Simulation summary

When the elementary step N₂H₄* → 2 NH₂* over Rh(211) in the presence of 1.7 coadsorbed acac ligands per nm² (1.78 nm² cell, acac: acetylacetonate) is calculated with harmonic transition-state theory on optB88-vdW//rev-vdW-DF2 (remark: the same calculation in rev-vdW-DF2 missed its lab check on clean surfaces' barriers; any barrier to entering the layer is left out), the log10 of the reactive uptake coefficient at 300 °C, excluding site blocking by the layer is 0.0.
We ran harmonic transition-state theory on rev-vdW-DF2 on the reaction Ru(hfac)2(CO)2* → Ru(hfac)2(CO)* + CO* on Ru(0001) precovered with 13.2 Al per nm² (1.59 nm² cell, hfac: hexafluoroacetylacetonate) (remark: this method missed its lab check on clean surfaces' barriers; the surface itself rearranges; the search may have missed a lower arrangement of the layer; may be too fast, as any rise to the separated fragments isn't counted) and found that its base-10 logarithm of the reactive sticking coefficient at 300 °C is 0.0.
We ran harmonic transition-state theory on optB88-vdW//rev-vdW-DF2 on N₂H₄* dissociation to 2 NH₂* on the Mo(110) surface covered with 1.8 CH₂CHCHCH₂ per nm² (1.12 nm² surface supercell) (remark: the same calculation in rev-vdW-DF2 missed its lab check on clean surfaces' barriers; the layer has a lower arrangement that the search missed; any barrier to entering the layer is left out) and found that its log10 of the reactive uptake coefficient at 300 °C, excluding site blocking by the layer is 0.0.
When Zn(C₂H₅)₂(a) → Zn(C₂H₅)(a) + C₂H₅(a) on chlorine-precovered iridium (111) at 6.8 Cl nm⁻² (1.03 nm² surface supercell) is calculated with harmonic transition-state theory on r2SCAN+rVV10//rev-vdW-DF2 (remark: the same calculation in rev-vdW-DF2 missed its lab check on clean surfaces' barriers; the saddle is mainly another motion than the bond's breaking; may be too fast, as any rise to the separated fragments isn't counted), the log10 of the reactive uptake coefficient at 300 °C, excluding site blocking by the layer is 0.0.